DFT-HSE06 run on PaOICl (#160) finished: sizes of the largest moments within atomic spheres (Pa) = 0.73 μB
DFT-HSE06 run on KTlAgCl₆ (#5) finished: sizes of the largest moments within atomic spheres (Ag) = 0.43 μB, sizes of the largest moments within atomic spheres (Cl) = 0.12 μB
DFT-HSE06 run on KCeCoF₆ (#163) finished: sizes of the largest moments within atomic spheres (Co) = 2.66 μB, sizes of the largest moments within atomic spheres (Ce) = 0.94 μB
DFT-HSE06 run on ferrobustamite (CaFeSi₂O₆) finished: sizes of the largest moments within atomic spheres (Fe) = 3.52 μB
DFT-HSE06 run on PuVCl₆ (#12) finished: sizes of the largest moments within atomic spheres (Pu) = 4.67 μB, sizes of the largest moments within atomic spheres (V) = 1.79 μB
DFT-HSE06 run on Sc2HBr3 (C2/m) finished: sizes of the largest moments within atomic spheres (Sc) = 0.27 μB
DFT-HSE06 run on Sr3Ce2ThBi6 (C2/m) finished: sizes of the largest moments within atomic spheres (Ce) = 0.98 μB
DFT-HSE06 run on SrWF5 (C2/c) finished: sizes of the largest moments within atomic spheres (W) = 1.45 μB